O vacancy with 2 N in place of 2 O beside it near the interface of monoclinic HfO2(001) on amorphous SiO2, z = 0.7 Å into m-HfO2, with z = 0 at interface 1 | HSE06 hybrid DFT (remark: one site in one model; a nearby site is lower; a lower state of another sort isn't counted; this method missed its lab check) | CTL (+2/0) relative to the m-HfO2 VBM 2.16 eV